DFT results

## NaAg3HfSe4 (P-43m)
r2SCAN results
hole effective mass (harmonic mean over directions): 0.665 m_0